| Compound | System | Functional | Remark | O 1s binding energy shift in the initial-state approximation, relative to the O mean in the pristine film [eV] | Initial-state ΔBE(O 1s) vs. the same atom without the defect [eV] |
|---|---|---|---|---|---|
| am-InGaZnO4 | O atom (bonded to 2 Ga and 1 Zn; 3.50 Å from the defect) at an O vacancy holding one H (charge -1; as H on metal; the missing O was bonded to 1 In and 3 Zn; nearest metals Zn at 1.7 Å, Zn at 1.9 Å, Zn at 2.6 Å, In at 3.1 Å and Ga at 3.3 Å) | r2SCAN | not checked against measurements; a learned potential made the glass; metals trap two of the electrons, and in HSE06 such forms are almost never as stable as charge +1; without the cell's charged background, about 0.2 eV higher per unit of positive charge; with the core hole its sign may differ | 0.15 | 0.11 |